| Compound | Symmetry | System | expt. | Method | Remark | Result |
|---|---|---|---|---|---|---|
| La2GeCl2 | R-3m, rhombohedral | - | - | r2SCAN+D4 | - | ρ_calc 4.49 g/cm^3; energy above the convex hull of competing phases 13 meV atom⁻¹ |
| AcOBr | P4/nmm, tetragonal | - | - | DFT-r2SCAN | without LO-TO splitting | ω_max(Γ) 430 cm-1 |
| PdBi2 | Fm-3m | - | - | DFT-r2SCAN | - | 300 K resistivity of 8-nm-wide square nanowires calculated with the r²SCAN functional 23.3 μΩ-cm |
| layered perovskite BaHoCo2O5 | P4/mmm, tetragonal | - | - | DFT-r2SCAN | 4f levels left out | calculated bandgap 0.0 eV |
| Ti2TaIn | P4/mmm, tetragonal | - | - | DFT-r2SCAN | - | ρ_calc 8.90 g/cm^3; energy above the convex hull of competing phases -1 meV atom⁻¹; atomization energy per atom 5.11 eV atom⁻¹; electronic DOS g(E_F) 0.85 per eV per atom |
| CaCdSn2 | P4/mmm, tetragonal | wavelength: 532, thickness: 10 | - | DFT-PBEsol | - | smallest eigenvalue of the plasma frequency tensor 6.96 eV; reflectivity at 532 nm 73 %; plasmonic figure of merit −ε′/ε″ at 532 nm 1.17; lightness in CIE L*a*b* colour space 89; red–green coordinate a* 1; b* 3 |
| Ag3VO4 | R3c, rhombohedral | gap: HSE06, wavelength: 589, thickness: 500 | - | DFT-r2SCAN | - | calculated E_P at the smallest direct gap 0.01 eV |
| LiReN2 | R3m, rhombohedral | - | - | DFT-HSE06 | - | calculated bandgap 0.8 eV |
| Zr3GeO8 | P-43m, cubic | - | - | DFT-r2SCAN | - | ΔH_f -3.3 eV atom⁻¹ |
| Na5YO4 | Immm, orthorhombic | - | - | DFT-r2SCAN | - | calculated bandgap 2.6 eV |
| inverse trirutile Cr2WO6 | P42/mnm, tetragonal | - | density = 6680 kg/m³ | r2SCAN+U | - | ρ_calc 6.81 g/cm^3; energy above the convex hull of competing phases -19 meV atom⁻¹ |
| HgPO3Br | P21, monoclinic | - | - | DFT-HSE06 | - | calculated bandgap 3.5 eV |
| ScBeSi | P-6m2, hexagonal | - | - | linear response in PBEsol | - | electron-phonon mass enhancement parameter λ 0.28 |
| GeClF | P21, monoclinic | - | - | r2SCAN+rVV10 | - | ΔH_f -1.6 eV atom⁻¹ |
| Ge2TeI2 | R-3m | - | - | DFT-HSE06 | - | calculated bandgap 1.7 eV |
| AgMoO2(AsO4) | P212121, orthorhombic | - | - | DFT-HSE06 | - | calculated bandgap 3.4 eV |